First-principles data

crystal	space group	functional	transverse speed of sound in a polycrystal [km/s]	elastic Debye temperature [K]
La2P2SeS	Pnma	PET-OMAD-S+D3(BJ) (machine-learned potential)	2.158	253.7
AgY5Se3S	Cm	PET-MAD-S 1.6 (machine-learned potential)	2.377	274.4